Calculated properties

formula & space group & system & functional & theoretical maximum bandgap in the neighbourhood of the Fermi energy [eV] & theoretical energy gap between occupied and unoccupied states [eV] & lab value \\
\hline
ordered Hg$_{0.6}$Zn$_{0.4}$Se$_{0.4}$Te$_{0.6}$ & No. 8 & neutral Hg antisite on the Zn site (Hg$_{Zn}$) (next to 2 Se and 2 Te), 30 atoms per supercell & r2SCAN0 & 1.284 & 1.284 & - \\
YSc$_2$N$_3$ & No. 59 & Al atom occupying a Sc lattice site (Al$_{Sc}$) (site 1 of 2), 1-in-8 replacement & HSE06 & 1.085 & 1.085 & - \\
Tl$_6$SI$_4$ & No. 128 & In atom occupying a Tl lattice site (In$_{Tl}$) (site 1 of 2), 1-in-24 replacement & HSE06 & 2.142 & 2.142 & undoped Tl6SI4 (P4/mnc): band gap 2.04 eV (direct) \\
Pb4S3Se & Fmm2 & - & HSE06 & 0.758 & 0.758 & - \\